Calculated properties

SrPtH4 [I4/mcm, tetragonal] | r2SCAN | r2SCAN electronic dielectric constant: 4.87
Rb2AgAlSb2 [Ibam, orthorhombic] | r2SCAN | r2SCAN electronic dielectric constant: 8.63
CsAuGe2Cl6 [Pa-3, cubic] | r2SCAN | r2SCAN electronic dielectric constant: 3.23
Zr4O5N2 [I4cm, tetragonal] | r2SCAN | r2SCAN electronic dielectric constant: 5.98
Ra2SiO4 [Pnma] | r2SCAN | r2SCAN electronic dielectric constant: 3.37
LiAuGe2Cl6 [R-3, rhombohedral] | r2SCAN | r2SCAN electronic dielectric constant: 2.78
GaRhSe3 [R3m] | r2SCAN | r2SCAN electronic dielectric constant: 12.17
NH4In8(PH4)I10 [P-4, tetragonal] | r2SCAN | r2SCAN electronic dielectric constant: 6.56
ScSbS3 [Pnma] | r2SCAN | r2SCAN electronic dielectric constant: 7.97
Ba4GaSb3O12 [I41/amd] | r2SCAN | r2SCAN electronic dielectric constant: 6.32
zinc-blende GaN [F-43m, cubic] | r2SCAN | r2SCAN electronic dielectric constant: 5.50; vs measured: electronic permittivity = 5.35 (zinc blende, single crystal, 300 K)
CuAl3SiAs4Te [P1, triclinic] | r2SCAN | r2SCAN electronic dielectric constant: 10.11
LaMg2NbN4 [P3121, trigonal] | r2SCAN | r2SCAN electronic dielectric constant: 5.95
cubic BN | r2SCAN | r2SCAN electronic dielectric constant: 4.45; vs measured: electronic permittivity = 4.46 (zincblende, 300 K)
CaV4O11 [C2/m] | r2SCAN | r2SCAN electronic dielectric constant: 3.85
CuZn2AlTe4 [I-4, tetragonal] | r2SCAN | r2SCAN electronic dielectric constant: 8.20